We ran r2SCAN+rVV10 with HSE06 band edges on PtTeSe on Cu2WS4 (remark: this method failed a lab check: barrier for holes) and found that its hole barrier from the lower sheet into the upper is -0.695 eV.
We ran r2SCAN+rVV10 on Co$_{2}$Al$_{9}$(101) grown on Bi$_{2}$Ru$_{2}$O$_{7}$(111) and found that its work of separation is 3.03 J/m², its shortest distance across is 1.76 Å and its contact potential is -1.06 eV.
When LaPd$_{3}$(100) grown on BaSe$_{3}$(100) is calculated with r2SCAN+rVV10 (remark: this method failed a lab check: work of separation), the work of separation is 2.45 J/m².
We ran r2SCAN+rVV10 on Cu$_{2}$CdSiS$_{4}$(010) grown on As$_{2}$Te$_{3}$(001) and found that its work of separation is 0.30 J/m², its shortest distance across is 2.42 Å and its interface dipole is 0.09 eV.
When a film of NbPd on ZrO$_{2}$ is calculated with r2SCAN (remark: a learned potential made the glass; this method failed a lab check: effective work function on HfO₂), the effective work function is 4.068 eV.
When a Ti₂O (0001) (P3̄m1)/RbLaS₂ (0001) (R3̄m) junction is calculated with r2SCAN+rVV10 (remark: this method failed a lab check: work of separation), the work of separation is 0.40 J/m².
When PtIn$_{2}$(111) grown on WC(10-11) is calculated with r2SCAN+rVV10, the work of separation is 2.84 J/m², the shortest distance across is 2.37 Å and the contact potential is -0.10 eV.
We ran r2SCAN+rVV10 with HSE06 band edges on HoNiSb(110) contacted by Ru(10-10) (remark: this method failed a lab check: a barrier's change between two metals on one substrate; 4f levels left out) and found that its electron barrier is 0.25 eV and its hole barrier is 0.17 eV.
When cubic ZnS(110) grown on ZnSiAs$_{2}$(110) is calculated with r2SCAN+rVV10 with dielectric-dependent hybrid r2SCAN band edges (remark: not checked against measurements), the valence offset (film less substrate) is -1.77 eV and the conduction offset (film less substrate) is 0.41 eV.
We ran r2SCAN+rVV10 on ScPt(110) grown on BiOCl(001) (remark: this method failed a lab check: work of separation) and found that its work of separation is 0.61 J/m².
We ran HSE06 with spin–orbit coupling on In$_{0.1875}$Ga$_{0.8125}$P$_{0.625}$Sb$_{0.375}$/Ge, (110) orientation, at the in-plane lattice constant of GaAs (remark: this method failed a lab check: barrier for electrons) and found that its electron barrier from the first layer into the second is -0.141 eV.
When P4mm BaTiO3(110) on Pnma LaInO3(100) is calculated with r2SCAN+rVV10, the work of separation is 2.59 J/m², the shortest distance across is 1.91 Å and the interface dipole is 0.09 eV.